Computed values

tetragonal ordered Hg0.5Zn0.5S (I-42d, tetragonal) was studied in DFT-r2SCAN (remark: signs depend on the cell's orientation), where its piezoelectric polarisation per unit strain, e14 equals 0.39 C/m2 and its piezoelectric polarisation per unit strain, e36 equals 0.46 C/m2.

Within DFT-r2SCAN, monoclinic P2S7Zn2 (C2, monoclinic) (remark: signs depend on the cell's orientation) is found to have a piezoelectric polarisation per unit strain, e14 of 0.04 C/m2, a piezoelectric polarisation per unit strain, e16 of -0.15 C/m2, a piezoelectric polarisation per unit strain, e21 of 0.05 C/m2, a piezoelectric polarisation per unit strain, e22 of 0.06 C/m2, a piezoelectric polarisation per unit strain, e23 of 0.10 C/m2 and a piezoelectric polarisation per unit strain, e25 of 0.00 C/m2.

monoclinic O7SeTeZn2 (P21, monoclinic) was studied in DFT-r2SCAN (remark: signs depend on the cell's orientation), where its piezoelectric polarisation per unit strain, e14 equals 0.07 C/m2, its piezoelectric polarisation per unit strain, e16 equals -0.04 C/m2, its piezoelectric polarisation per unit strain, e21 equals -0.14 C/m2, its piezoelectric polarisation per unit strain, e22 equals -0.80 C/m2, its piezoelectric polarisation per unit strain, e23 equals 0.09 C/m2 and its piezoelectric polarisation per unit strain, e25 equals -0.16 C/m2.

Within DFT-r2SCAN, monoclinic CsH2O4P (P21, monoclinic) (remark: signs depend on the cell's orientation) is found to have a piezoelectric polarisation per unit strain, e14 of 0.00 C/m2, a piezoelectric polarisation per unit strain, e16 of -0.02 C/m2, a piezoelectric polarisation per unit strain, e21 of -0.02 C/m2, a piezoelectric polarisation per unit strain, e22 of -0.01 C/m2, a piezoelectric polarisation per unit strain, e23 of -0.10 C/m2 and a piezoelectric polarisation per unit strain, e25 of 0.01 C/m2.

tetragonal AgSe2Y (P-421m, tetragonal) was studied in DFT-r2SCAN (remark: signs depend on the cell's orientation), where its piezoelectric polarisation per unit strain, e14 equals 0.02 C/m2 and its piezoelectric polarisation per unit strain, e36 equals -0.45 C/m2.

monoclinic Ca2CrO7P (Cm, monoclinic) was studied in r²SCAN+U and HSE06 (remark: signs depend on the cell's orientation), where its piezoelectric polarisation per unit strain, e11 equals 0.51 C/m2, its piezoelectric polarisation per unit strain, e12 equals -0.05 C/m2, its piezoelectric polarisation per unit strain, e13 equals 0.01 C/m2, its piezoelectric polarisation per unit strain, e15 equals -0.26 C/m2, its piezoelectric polarisation per unit strain, e24 equals 0.47 C/m2 and its piezoelectric polarisation per unit strain, e26 equals -0.35 C/m2.

AgAlP2S6 (C2) was studied in r²SCAN+rVV10 and r²SCAN (remark: signs depend on the cell's orientation), where its piezoelectric polarisation per unit strain, e34 equals 0.02 C/m2 and its piezoelectric polarisation per unit strain, e36 equals -0.01 C/m2.

melilite-type Be2Nd2O7Si was studied in DFT-r2SCAN (remark: signs depend on the cell's orientation), where its piezoelectric polarisation per unit strain, e14 equals 0.40 C/m2 and its piezoelectric polarisation per unit strain, e36 equals 0.39 C/m2.

Within r²SCAN+rVV10 and r²SCAN, Ge3Te2Se (P3m1) (remark: signs depend on the cell's orientation) is found to have a piezoelectric polarisation per unit strain, e15 of 2.96 C/m2, a piezoelectric polarisation per unit strain, e22 of 1.11 C/m2, a piezoelectric polarisation per unit strain, e31 of -0.12 C/m2 and a piezoelectric polarisation per unit strain, e33 of 2.07 C/m2.

Within r²SCAN+rVV10 and r²SCAN, NiP2Se6 (C2) (remark: signs depend on the cell's orientation) is found to have a piezoelectric polarisation per unit strain, e34 of -0.01 C/m2 and a piezoelectric polarisation per unit strain, e36 of 0.05 C/m2.

triclinic B2BaGeSe6 (P1, triclinic) was studied in DFT-r2SCAN (remark: signs depend on the cell's orientation), where its piezoelectric polarisation per unit strain, e21 equals 0.10 C/m2, its piezoelectric polarisation per unit strain, e22 equals -0.02 C/m2, its piezoelectric polarisation per unit strain, e23 equals 0.02 C/m2, its piezoelectric polarisation per unit strain, e24 equals 0.14 C/m2, its piezoelectric polarisation per unit strain, e25 equals 0.05 C/m2 and its piezoelectric polarisation per unit strain, e26 equals -0.22 C/m2.

Within r²SCAN+rVV10 and r²SCAN, hexagonal AlSe (P63mc, hexagonal) (remark: signs depend on the cell's orientation) is found to have a piezoelectric polarisation per unit strain, e15 of -0.01 C/m2, a piezoelectric polarisation per unit strain, e31 of 0.00 C/m2 and a piezoelectric polarisation per unit strain, e33 of 0.00 C/m2.